Simulation summary

## BaSrRhGe (R3m), (11-20) surface, 6.5 Å film
PBEsol results
surface energy: 0.66 J m-2